Calculated properties

Compound	Space group	Case	Method	Remark	Result
HfSiC₂	R3m, rhombohedral	ε_biax = +2.4% in the (0001) plane	r2SCAN meta-GGA	-	lattice parameter a 3.378 Å; unit-cell parameter c 16.47 Å; mass density 7.057 g/cm^3; average distance from each atom to its closest neighbor 1.979 Å; min. Hf–1NN distance 2.116 Å; first-shell Hf bond distance (max.) 2.200 Å
Zr₂Mo₂CN	I-4m2, tetragonal	-	DFT (PBEsol)	doubtful	in-plane Drude plasma frequency 3.337 eV